DFT results

- YSi$_2$ [No. 15], in the unit cell of NpSi$_2$: GGA-PBEsol average distance from each atom to its closest neighbor 2.508 Å, average distance from the Y site to its 12 nearest neighbors 3.001 Å
- LaRuSnSi [P21/m], on the lattice of LaRuGeSi: r²SCAN average distance from each atom to its closest neighbor 2.557 Å, average distance from the Sn site to its 3 nearest neighbors 2.669 Å
- Cs$_4$RbAuO$_2$Te [No. 123], in the unit cell of Cs$_4$RbAuO$_2$Se: r²SCAN average distance from each atom to its closest neighbor 2.720 Å, average distance from the Te site to its 12 nearest neighbors 3.993 Å
- CeLi2In [P4/mmm], +1.5% shear strain between [001] and [100]: r²SCAN average distance from each atom to its closest neighbor 2.905 Å, shortest center-to-vertex distance in the In coordination polyhedron 2.864 Å, longest center-to-vertex distance in the In coordination polyhedron 3.029 Å
- Sb$_3$Cl$_{14}$Br [No. 87], in the unit cell of P$_3$Cl$_{14}$Br: HSE06 average distance from each atom to its closest neighbor 2.360 Å, avg. 1NN shell distance (Sb site) 2.306 Å
- Ti2FePd9 [P4/mmm], +4.5% shear strain between [001] and [100]: GGA-PBEsol average distance from each atom to its closest neighbor 2.658 Å, shortest center-to-vertex distance in the Pd coordination polyhedron 2.642 Å, longest center-to-vertex distance in the Pd coordination polyhedron 2.824 Å
- La$_3$YSc$_2$O$_6$ [No. 12], uniaxial strain ∥ [001]: +1%, transverse dimensions constant: r²SCAN average distance from each atom to its closest neighbor 2.163 Å, shortest center-to-vertex distance in the Y coordination polyhedron 2.152 Å, longest center-to-vertex distance in the Y coordination polyhedron 2.152 Å
- double perovskite Sr$_2$CuWO$_6$, (100) plane strained biaxially by +1.5%, remaining dimensions unchanged: r²SCAN average distance from each atom to its closest neighbor 2.084 Å, shortest center-to-vertex distance in the Sr coordination polyhedron 2.672 Å, longest center-to-vertex distance in the Sr coordination polyhedron 2.745 Å
- Nb$_3$WSi$_2$C$_6$ [No. 156], +1.5% shear, axes [11-20] and [0001]: r²SCAN average distance from each atom to its closest neighbor 1.985 Å, shortest center-to-vertex distance in the C coordination polyhedron 1.891 Å, longest center-to-vertex distance in the C coordination polyhedron 2.117 Å
- epsilon-Ni$_3$N, (10-10) plane strained biaxially by +3%, remaining dimensions unchanged: r²SCAN average distance from each atom to its closest neighbor 1.885 Å, shortest center-to-vertex distance in the Ni coordination polyhedron 1.885 Å, longest center-to-vertex distance in the Ni coordination polyhedron 1.899 Å
- CdZn$_7$O$_8$ [No. 156], (11-20) plane strained biaxially by +2%, remaining dimensions unchanged: HSE06 average distance from each atom to its closest neighbor 2.020 Å, shortest center-to-vertex distance in the Zn coordination polyhedron 2.000 Å, longest center-to-vertex distance in the Zn coordination polyhedron 2.030 Å
- LuN$_2$ [No. 225], in the unit cell of NpN$_2$: GGA-PBEsol average distance from each atom to its closest neighbor 2.237 Å, average distance from the Lu site to its 8 nearest neighbors 2.237 Å
- bismuthinite (Bi2S3) [Pnma], -3% uniaxial strain along [001], other dimensions held: r2SCAN+D3(BJ) average distance from each atom to its closest neighbor 2.667 Å, shortest center-to-vertex distance in the Bi coordination polyhedron 2.625 Å, longest center-to-vertex distance in the Bi coordination polyhedron 3.344 Å
- WO3 [P4/nmm], +1.5% shear strain between [001] and [100]: HSE06 (remark: doubtful: two programs disagree under PBEsol) average distance from each atom to its closest neighbor 1.816 Å, shortest center-to-vertex distance in the W coordination polyhedron 1.740 Å, longest center-to-vertex distance in the W coordination polyhedron 2.215 Å
- PbSn$_4$S$_5$ [No. 12], in the unit cell of PbSn$_4$Se$_5$: r²SCAN average distance from each atom to its closest neighbor 2.791 Å, average distance from the S site to its 6 nearest neighbors 3.029 Å
- MnRhNiAl [Pmmm], on the lattice of MnRhNiGa: GGA-PBEsol average distance from each atom to its closest neighbor 2.544 Å, average distance from the Al site to its 12 nearest neighbors 2.634 Å